Computed values

PBEsol gives ordered ZnS0.5Te0.5 (space group R3m) a length of lattice vector a of 4.046 Å, a c-axis lattice parameter of 19.86 Å, a volumetric mass density of 5.138 g/cm^3, an average nearest-neighbor distance of 2.400 Å and a smallest interatomic separation of 2.309 Å.